Calculated properties

With PET-OMAD-S (machine-learned potential), we obtain for SbTeSe (space group C2/m) (remark: without LO-TO splitting) a top optical phonon of 205 cm⁻¹.